Simulation summary

Within PBEsol, La3In4Cl [I4/mcm] is found to have a density of states within about 0.4 eV of the Fermi energy of 0.447 states/eV per atom.
A free-standing 2D crystal of ScGe<sub>2</sub>SbS<sub>5</sub> [P3m1, trigonal] (1 layer) was studied in LDA (remark: doubtful), where its valence band maximum below the vacuum level equals 5.4 eV.
A free-standing 2D crystal of tin oxide SnO was studied in PBE, where its electron affinity equals 2.3 eV.
Within rev-vdW-DF2, a (100) slab of thorium antimonide ThSb<sub>2</sub> [P4/nmm, tetragonal] (6.5 Å film) (remark: doubtful: it includes the strain energy of another functional's geometry) is found to have a surface energy σ of 1.2 J m-2.